Formula; Symmetry; System; Method; Result
gallium telluride (GaTe); -; sheet, at the lattice parameters of GaSe; HSE; calculated smallest direct gap 2.999 eV
ordered NiGe0.25Si0.75; Pm; (001) biaxial strain, ε = -3%; GGA-PBEsol; V/N 11.8 Å3/atom
Al5P4Sb; I-4; -; revPBE+D3; calculated band gap Eg 1.43 eV
IrAuRuAl; Pmmm; at 9 GPa; GGA-PBEsol; V/N 13.9 Å3/atom
rubidium tin iodide (RbSnI3); Pm-3m; -; r²SCAN; calculated band gap Eg 0.47 eV
Ba2BiNbO6; P4/mmm; 4.5 GPa; GGA-PBE; density of states N(E) averaged over approximately EF ± 0.2 eV 0.129 states/eV per atom
Cu3Mn2; I4/mmm; [100] axis strained by +1%, remaining dimensions unchanged; MACE-MPA-0 (machine-learned potential); "elastic strain energy 0.504 meV atom⁻¹; σ (uniaxial, tension positive) 1.221 GPa"
GeTi; F-43m; at the lattice parameters of PbGe; LDA; calculated band gap Eg 0.39 eV